{"formula": "monoclinic Cu11GdO16P4", "sg": "Pm, monoclinic", "xc": "DFT-r2SCAN", "density [g/cm3]": 5.07, "energy above the convex hull of competing phases [meV/atom]": 160, "cohesive energy (E_coh) [eV per atom]": 4.77}
{"formula": "Sc17TaMo2TcO36", "sg": "P1", "xc": "DFT-r2SCAN", "remark": "the magnetic order is undecided", "magnetic moment [μ_B/atom]": 0.05}
{"formula": "YAl3C3", "sg": "R3m", "xc": "DFT-r2SCAN", "density [g/cm3]": 3.88, "energy above the convex hull of competing phases [meV/atom]": 28, "cohesive energy (E_coh) [eV per atom]": 5.80}
{"formula": "monoclinic K2Mo3O10", "sg": "C2/c, monoclinic", "xc": "DFT-r2SCAN", "shear modulus of elasticity [GPa]": 10, "modulus of elasticity in tension [GPa]": 27}
{"formula": "trigonal Al2B2O9Sr3", "sg": "P-3m1, trigonal", "xc": "DFT-r2SCAN", "density [g/cm3]": 4.54, "energy above the convex hull of competing phases [meV/atom]": 157, "cohesive energy (E_coh) [eV per atom]": 6.17}
{"formula": "monoclinic Ba4O7W", "sg": "P21, monoclinic", "case": "(001)-oriented surface", "xc": "DFT-r2SCAN", "remark": "on (001), with the saddle 0.08 eV below the gas", "kinetic barrier to dissociative adsorption of H2 gas with the r2SCAN meta-GGA [eV]": 0}
{"formula": "rhombohedral AlGaSe3", "sg": "R3m, rhombohedral", "case": "(10-17)-oriented surface", "xc": "r2SCAN+rVV10", "E_surf [J m-2]": 0.56}
{"formula": "rhombohedral Hf2N", "sg": "R-3m, rhombohedral", "xc": "DFT-r2SCAN", "ΔHf [eV per atom]": -1.26}
{"formula": "monoclinic AlGaO3", "sg": "P21/m, monoclinic", "xc": "DFT-r2SCAN", "volume per atom [Å^3/atom]": 9.9}
{"formula": "tetragonal In3P4Tl", "sg": "I-42m, tetragonal", "case": "(102)-oriented surface", "xc": "r2SCAN+rVV10", "E_surf [J m-2]": 0.79}
{"formula": "tetragonal CuSiTi", "sg": "P4/nmm, tetragonal", "xc": "DFT (LDA)", "shear modulus of elasticity [GPa]": 92, "modulus of elasticity in tension [GPa]": 235}
{"formula": "trigonal NiO7TcV", "sg": "P-3, trigonal", "case": "(0001)-oriented surface", "xc": "HSE06, as a correction to r2SCAN+U+rVV10", "IP (HSE06) [eV]": 9.56, "E_vac − E_CBM (HSE06, most stable face) [eV]": 6.19}
{"formula": "hexagonal Mo3NaSe3", "sg": "P63/m, hexagonal", "xc": "r2SCAN+rVV10", "bulk elastic modulus [GPa]": 47}
{"formula": "tetragonal CuS16TlZn14", "sg": "I-42m, tetragonal", "xc": "r2SCANh", "volume per atom [Å^3/atom]": 19.9}
{"formula": "Ac6NiI10", "sg": "P-1", "xc": "r2SCAN+rVV10", "magnetic moment [μ_B/atom]": 0.00}
{"formula": "tetragonal Ga4GeSb2Te", "sg": "I-42m, tetragonal", "xc": "the study of doping limits (r2SCAN+rVV10, against HSE06's band edges)", "n-type pinning energy below the CBM [eV]": 0.57, "p-type doping limit relative to the valence band maximum [eV]": -0.05, "larger of the doping-limit offsets EC − E_lim(n) and E_lim(p) − EV [eV]": 0.57}